1. a single Ir adatom on Ir(111) under 3% of biaxial compression: transition-state theory on RPBE with r²SCAN+rVV10's prefactor (remark: not checked against measurements) surface-diffusion hop rate per path, lowest-barrier direction, 25 °C 5.5e+06 s⁻¹, surface-diffusion hop rate per path, lowest-barrier direction, 100 °C 7.2e+07 s⁻¹, surface-diffusion hop rate per path, lowest-barrier direction, 250 °C 1.4e+09 s⁻¹, surface-diffusion hop rate per path, lowest-barrier direction, 400 °C 6.9e+09 s⁻¹
2. adsorbate-free Cu (111) facet, C atom (bonded to 2 H, C and I) of intact adsorbed EtI, coverage 1.14 × 10¹⁴ cm⁻²: r²SCAN on r²SCAN+rVV10 geometries ground-state q_Bader(C) -0.14 e, Q_Bader of C (final state, incl. core-hole charge) -1.11 e, core-hole-induced increase in the adsorbate's Bader electron count (overestimates CT) 0.96
3. RuO⁺ formation from gas-phase RuOF (e⁻ + RuOF → RuO⁺ + F + 2e⁻): CCSD(T)//ωB97X-D3(BJ) (remark: not checked against measurements; some of this molecule's thresholds have a large triples correction; a ground state's spin is unsure; spin-contaminated) 0 K thermochemical threshold energy 13.37 eV
4. non-crystalline In–Ga–Zn oxide with [In]:[Ga]:[Zn] = 2:1:2, O atom (bonded to 3 In and 1 Ga; 3.26 Å from the defect) at interstitial H (charge +1; as a hydroxyl; nearest metals In at 2.5 Å, In at 2.7 Å, In at 2.8 Å, Zn at 2.8 Å and In at 2.9 Å): DFT (r2SCAN) (remark: such values missed their lab check; a learned potential made the glass; includes a lasting rearrangement of the glass) NQCC C_Q for ¹⁷O 3.19 MHz, η (EFG) 0.40
5. cubic titanium phosphide Ti4P3 (I-43d, cubic), r2SCAN-relaxed structure: DFT (r2SCAN) Sharvin conductance per unit area through the (001) plane 0.461 ×10¹⁵ S/m², Sharvin conductance per unit area through the (110) plane 0.450 ×10¹⁵ S/m², Sharvin conductance per unit area through the (111) plane 0.466 ×10¹⁵ S/m²
6. amorphous InGaZnO4 of low density (5.24 g/cm³), O atom (bonded to 3 In and 1 Zn at 2.01 to 2.23 Å), defect-free, quenched sample 4: r²SCAN with semicore states (remark: such values missed their lab check; a learned potential made the glass) NQCC C_Q for ¹⁷O 3.12 MHz
7. amorphous Ga-Zn-O with Ga:Zn = 2:1, O atom (neighbours Ga at 1.80 Å (which has 4 O), Ga at 1.89 Å (3 O), Zn at 1.95 Å (4 O); 2.62 Å from the defect) at an O vacancy (charge +1; the missing O was bonded to 3 Ga; nearest metals Ga at 1.7 Å, Ga at 2.4 Å, Zn at 3.3 Å, Zn at 3.4 Å and Ga at 3.5 Å): HSE06 on r²SCAN geometries (remark: not checked against measurements; a learned potential made the glass; this form is never the stable one in HSE06) isotropic hyperfine interaction constant of the ¹⁷O nucleus -61.8 MHz, principal value of A(¹⁷O) with the smallest magnitude -48.0 MHz, principal ¹⁷O HFCC (middle in magnitude) -48.6 MHz, ¹⁷O HFC tensor principal value of greatest magnitude -88.9 MHz
8. wurtzite Al0.75Sc0.25N with Ti on 12.5% of the cation sites and compensating vacancies on 4.17% of the cation sites, stress-free, one quasi-random Al28Sc12Ti6N48 cell, single domain: DFT (PBEsol) (remark: the same calculation in r2SCAN+rVV10 missed its lab check; functionals disagree widely) d33,f piezo coefficient of a clamped thin film (c-axis direction) 35.22 pm/V
9. OH-terminated amorphous SiO2 (4.1 OH nm⁻²), reaction [C4H9O3P]H* + RuO4 → [C4H9O3P]ORuO2(OH)* at a full inhibitor layer of butylphosphonic acid (bound by BuPO3H2 + OH* → PC4H10O3* + H2O; 3.4 per nm²), less one molecule per cell,, 1.45 nm² surface unit cell, gas-phase pressure of 10 Pa: transition-state theory on rev-vdW-DF2//r²SCAN+rVV10 (remark: not checked against measurements; one patch of a glass that a learned potential made; the slab has a lower form; with estimated vibrations) lg(r_net / s⁻¹) per site, competing pathways excluded, T = 150 °C -6.4, lg(r_net / s⁻¹) per site, competing pathways excluded, T = 250 °C -5.1, lg(r_net / s⁻¹) per site, competing pathways excluded, T = 350 °C -5.0
10. reaction H2O* → OH* + H* on Si-terminated CoSi2(111) precovered with 5.4 SiCl per nm², supercell area of 1.12 nm²: harmonic transition-state theory on RPBE//rev-vdW-DF2 (remark: any barrier to entering the layer is left out) log10 of the reactive sticking coefficient at 300 °C, neglecting site blocking by the layer -6.0
11. gas-phase dissociation MoCpH(CO)2⁻ → MoCp(CO)2 + H⁻: ωB97M-V//ωB97X-D3(BJ) (remark: not checked against measurements) fragmentation energy at 0 K 3.73 eV
12. neutral Cd atom interacting with a neutral Sn atom in vacuum, b = 0 trajectory on the lowest electronic state found, as a function of relative translational energy: scalar-relativistic LDA (remark: not checked against measurements) closest-approach distance at 1000 eV 0.719 Å, closest-approach distance at 3000 eV 0.520 Å